We ran DFT-r2SCAN on rhombohedral Cs2Pb(TeO3)2 (R-3m) and found that its average atomic basin volume of cesium from Bader analysis is 34.0 Å³, its average atomic basin volume of lead from Bader analysis is 22.1 Å³, its average atomic basin volume of tellurium from Bader analysis is 22.0 Å³ and its average atomic basin volume of oxygen from Bader analysis is 18.4 Å³.
We ran DFT-r2SCAN on orthorhombic intermetallic Mg2Au5Ga (Pbam) and found that its average atomic basin volume of magnesium from Bader analysis is 5.6 Å³, its average atomic basin volume of gold from Bader analysis is 22.6 Å³ and its average atomic basin volume of gallium from Bader analysis is 12.9 Å³.
When orthorhombic CoTe2O5 (Pnma) is calculated with r²SCAN+U, the average atomic basin volume of cobalt from Bader analysis is 9.3 Å³, the average atomic basin volume of tellurium from Bader analysis is 18.5 Å³ and the average atomic basin volume of oxygen from Bader analysis is 14.3 Å³.
When monoclinic C5H4INO (P2_1/c) is calculated with r²SCAN+rVV10, the average atomic basin volume of carbon from Bader analysis is 10.5 Å³, the average atomic basin volume of hydrogen from Bader analysis is 5.3 Å³, the average atomic basin volume of oxygen from Bader analysis is 19.2 Å³, the average atomic basin volume of nitrogen from Bader analysis is 13.3 Å³ and the average atomic basin volume of iodine from Bader analysis is 44.4 Å³.
When trigonal barium indium tin oxide Ba3InSn2O9 (P-3m1) is calculated with DFT-r2SCAN, the average atomic basin volume of barium from Bader analysis is 22.3 Å³, the average atomic basin volume of indium from Bader analysis is 10.8 Å³, the average atomic basin volume of tin from Bader analysis is 9.5 Å³ and the average atomic basin volume of oxygen from Bader analysis is 13.5 Å³.
When hexagonal intermetallic Y3Ir2AuZn3 (P-62m) is calculated with DFT-r2SCAN, the average atomic basin volume of yttrium from Bader analysis is 14.8 Å³, the average atomic basin volume of iridium from Bader analysis is 27.9 Å³, the average atomic basin volume of gold from Bader analysis is 25.8 Å³ and the average atomic basin volume of zinc from Bader analysis is 16.3 Å³.
We ran DFT-r2SCAN on monoclinic intermetallic Ni3Pt2Zn4 (C2/m) and found that its average atomic basin volume of nickel from Bader analysis is 11.5 Å³, its average atomic basin volume of platinum from Bader analysis is 18.5 Å³ and its average atomic basin volume of zinc from Bader analysis is 10.7 Å³.
We ran DFT-r2SCAN on cubic intermetallic ZrAgAuIn (F-43m) and found that its average atomic basin volume of zirconium from Bader analysis is 14.7 Å³, its average atomic basin volume of silver from Bader analysis is 20.1 Å³, its average atomic basin volume of gold from Bader analysis is 24.0 Å³ and its average atomic basin volume of indium from Bader analysis is 18.5 Å³.
We ran DFT-r2SCAN on rhombohedral intermetallic V4Cr3 (R-3m) and found that its average atomic basin volume of vanadium from Bader analysis is 11.8 Å³ and its average atomic basin volume of chromium from Bader analysis is 13.8 Å³.
When cubic intermetallic ScPtZn3 (Pm-3m) is calculated with DFT-r2SCAN, the average atomic basin volume of scandium from Bader analysis is 11.2 Å³, the average atomic basin volume of platinum from Bader analysis is 22.7 Å³ and the average atomic basin volume of zinc from Bader analysis is 15.4 Å³.
When orthorhombic C8H8O4W (Aea2) is calculated with r²SCAN+rVV10, the average atomic basin volume of tungsten from Bader analysis is 12.1 Å³, the average atomic basin volume of hydrogen from Bader analysis is 6.2 Å³, the average atomic basin volume of carbon from Bader analysis is 10.4 Å³ and the average atomic basin volume of oxygen from Bader analysis is 20.0 Å³.
We ran DFT-r2SCAN on cubic intermetallic HfZrCuZn (F-43m) and found that its average atomic basin volume of hafnium from Bader analysis is 16.5 Å³, its average atomic basin volume of zirconium from Bader analysis is 16.0 Å³, its average atomic basin volume of copper from Bader analysis is 18.7 Å³ and its average atomic basin volume of zinc from Bader analysis is 19.2 Å³.
We ran DFT-r2SCAN on Ba5Mg4Ga4 (I4/m) and found that its average atomic basin volume of barium from Bader analysis is 34.4 Å³, its average atomic basin volume of magnesium from Bader analysis is 12.3 Å³ and its average atomic basin volume of gallium from Bader analysis is 48.2 Å³.
We ran DFT-r2SCAN on Y2AgAl3 (Fmmm) and found that its average atomic basin volume of yttrium from Bader analysis is 16.7 Å³, its average atomic basin volume of silver from Bader analysis is 28.8 Å³ and its average atomic basin volume of aluminum from Bader analysis is 22.3 Å³.
We ran r²SCAN+rVV10 on cubic sodium iodide (Fm-3m) and found that its average atomic basin volume of sodium from Bader analysis is 10.2 Å³ and its average atomic basin volume of iodine from Bader analysis is 55.2 Å³.
We ran DFT-r2SCAN on rhombohedral zirconium indium nitride Zr3InN (R-3c) and found that its average atomic basin volume of zirconium from Bader analysis is 16.7 Å³, its average atomic basin volume of indium from Bader analysis is 29.1 Å³ and its average atomic basin volume of nitrogen from Bader analysis is 12.5 Å³.
When WRh3 (Pmmn) is calculated with DFT-r2SCAN, the average atomic basin volume of tungsten from Bader analysis is 13.1 Å³ and the average atomic basin volume of rhodium from Bader analysis is 14.4 Å³.
When LiAl5Se8 (P-42m) is calculated with r²SCAN+rVV10, the average atomic basin volume of lithium from Bader analysis is 3.7 Å³, the average atomic basin volume of aluminum from Bader analysis is 6.4 Å³ and the average atomic basin volume of selenium from Bader analysis is 37.7 Å³.
We ran r²SCAN+U on orthorhombic magnesium nickel iron oxide Mg6NiFeO8 (Pmmm) and found that its average atomic basin volume of magnesium from Bader analysis is 4.5 Å³, its average atomic basin volume of nickel from Bader analysis is 8.6 Å³, its average atomic basin volume of iron from Bader analysis is 8.8 Å³ and its average atomic basin volume of oxygen from Bader analysis is 13.2 Å³.
When monoclinic sodium lithium indium fluoride Na2LiInF6 (P2_1/c) is calculated with DFT-r2SCAN, the average atomic basin volume of sodium from Bader analysis is 8.2 Å³, the average atomic basin volume of lithium from Bader analysis is 3.0 Å³, the average atomic basin volume of indium from Bader analysis is 11.0 Å³ and the average atomic basin volume of fluorine from Bader analysis is 14.9 Å³.
When rhombohedral lanthanum platinum aluminum germanide LaPtAl4Ge2 (R-3m) is calculated with DFT-r2SCAN, the average atomic basin volume of lanthanum from Bader analysis is 23.1 Å³, the average atomic basin volume of platinum from Bader analysis is 39.9 Å³, the average atomic basin volume of aluminum from Bader analysis is 8.1 Å³ and the average atomic basin volume of germanium from Bader analysis is 34.2 Å³.
We ran DFT-r2SCAN on Ca3Pd6Sn5 (Pmmn) and found that its average atomic basin volume of calcium from Bader analysis is 13.9 Å³, its average atomic basin volume of palladium from Bader analysis is 22.5 Å³ and its average atomic basin volume of tin from Bader analysis is 23.3 Å³.
When orthorhombic diboron tetrachloride (Pbca) is calculated with r²SCAN+rVV10, the average atomic basin volume of boron from Bader analysis is 5.4 Å³ and the average atomic basin volume of chlorine from Bader analysis is 31.5 Å³.
When rhombohedral intermetallic Y2Hf3Zn2 (R3m) is calculated with DFT-r2SCAN, the average atomic basin volume of yttrium from Bader analysis is 17.3 Å³, the average atomic basin volume of hafnium from Bader analysis is 24.2 Å³ and the average atomic basin volume of zinc from Bader analysis is 24.8 Å³.
We ran DFT-r2SCAN on orthorhombic zirconium iron phosphide Zr2FeP (Amm2) and found that its average atomic basin volume of zirconium from Bader analysis is 15.0 Å³, its average atomic basin volume of iron from Bader analysis is 17.3 Å³ and its average atomic basin volume of phosphorus from Bader analysis is 20.7 Å³.
When monoclinic cobalt iron bromide CoFeBr6 (C2/m) is calculated with r²SCAN+U+rVV10, the average atomic basin volume of cobalt from Bader analysis is 10.4 Å³, the average atomic basin volume of iron from Bader analysis is 10.1 Å³ and the average atomic basin volume of bromine from Bader analysis is 33.8 Å³.
When monoclinic C10H14Cl2N4O7P2 (C2/c) is calculated with r²SCAN+rVV10, the average atomic basin volume of carbon from Bader analysis is 9.4 Å³, the average atomic basin volume of hydrogen from Bader analysis is 3.6 Å³, the average atomic basin volume of phosphorus from Bader analysis is 2.9 Å³, the average atomic basin volume of oxygen from Bader analysis is 17.4 Å³, the average atomic basin volume of nitrogen from Bader analysis is 14.5 Å³ and the average atomic basin volume of chlorine from Bader analysis is 31.6 Å³.
When cubic palladium aluminum boride Pd6Al2B (Fm-3m) is calculated with DFT-r2SCAN, the average atomic basin volume of palladium from Bader analysis is 17.2 Å³, the average atomic basin volume of aluminum from Bader analysis is 9.0 Å³ and the average atomic basin volume of boron from Bader analysis is 5.2 Å³.
We ran r²SCAN+rVV10 on orthorhombic mercury tin selenide HgSnSe (Cmme) and found that its average atomic basin volume of mercury from Bader analysis is 27.3 Å³, its average atomic basin volume of tin from Bader analysis is 23.2 Å³ and its average atomic basin volume of selenium from Bader analysis is 29.1 Å³.
When Mg4AlSn (P4/mmm) is calculated with DFT-r2SCAN, the average atomic basin volume of magnesium from Bader analysis is 8.8 Å³, the average atomic basin volume of aluminum from Bader analysis is 56.4 Å³ and the average atomic basin volume of tin from Bader analysis is 58.8 Å³.
We ran DFT-r2SCAN on tetragonal intermetallic Hf4RhZn (P4/mmm) and found that its average atomic basin volume of hafnium from Bader analysis is 18.0 Å³, its average atomic basin volume of rhodium from Bader analysis is 22.2 Å³ and its average atomic basin volume of zinc from Bader analysis is 20.0 Å³.
We ran DFT-r2SCAN on monoclinic Mn2FeGeC (C2/m) and found that its average atomic basin volume of manganese from Bader analysis is 10.6 Å³, its average atomic basin volume of iron from Bader analysis is 11.1 Å³, its average atomic basin volume of germanium from Bader analysis is 19.1 Å³ and its average atomic basin volume of carbon from Bader analysis is 9.9 Å³.